First-principles data

Pb₂BaGeCl₈ (space group P2/m) by r2SCAN+rVV10 shifted to the HSE06 gap → n (λ = 589 nm, E at 24° to c) 2.09, real part of the refractive index for E ∥ b at 589 nm 2.13, RI at 589 nm (vibration direction 29° from a) 2.14
Mg3Ag2In3 (space group R32) by r²SCAN → reflectance at 450 nm 80 %, reflectance at 550 nm 78 %, reflectance at 633 nm 76 %, reflectance at 650 nm 75 %